First-principles data

| compound | symmetry | method | perceptual lightness L* | a* coordinate in CIELAB color space | b* coordinate in CIELAB colour space | chroma C* |
|---|---|---|---|---|---|---|
| ZrCuSn2 | P4/nmm | r²SCAN | 78 | 1 | 0.00 | 1 |